{"compound": "NaLiO8Cl2", "space_group": "Amm2", "system": "+1.2% biaxial strain in the (100) plane", "method": "DFT-PBE", "strain-induced change in total energy [meV/atom]": -0.080, "average in-plane stress (tensile positive) [GPa]": 0.349}
{"compound": "YScAlInN4", "space_group": "Cm", "system": "+1.2% strain applied along the [001] axis", "method": "PET-MAD-S 1.6 (machine-learned potential)", "strain-induced change in total energy [meV/atom]": 0.855, "stress along the uniaxial loading direction (positive for tension) [GPa]": 1.881}